Cd2Mg3Se2Te3 (Cm) | DFT-r2SCAN | density 4.436 g/cm³ | ⟨dNN⟩ 2.664 Å | lattice parameter along the a axis 14.82 Å | lattice parameter b 4.472 Å | c-axis lattice parameter 10.92 Å | β angle of the conventional unit cell 119.8 deg
Ag5CuSn6 (P-3m1) | DFT (LDA) | density 8.646 g/cm³ | ⟨dNN⟩ 2.716 Å | lattice parameter along the a axis 4.253 Å | c-axis lattice parameter 16.12 Å | Ag-site bond length averaged over the 8 nearest neighbours 2.792 Å